PET-OMAD-S (machine-learned potential) run on hexagonal lead sulfide (PbS) in P6_3/mmc finished: energy difference ΔE vs. the rock salt (B1) structure = 53.97 meV per atom
GGA-PBEsol run on trigonal AlBNP in P3m1, -1% uniaxial deformation along [11-20] finished: mean ε_trans = 0.166 %
GGA-PBEsol run on beta1-ZnNi in P4/mmm finished: elastic stiffness c13 = 157.4 GPa, elastic stiffness c33 = 200.7 GPa, elastic stiffness c44 = 120.6 GPa, VRH Poisson's ratio = 0.320, aggregate compressional wave velocity V_P = 5.454 km/s, S-wave velocity of the polycrystalline material = 2.804 km/s
GGA-PBEsol run on antiperovskite AlTi3C, -0.75% (001) biaxial strain finished: atomic volume = 14.0 Å³/atom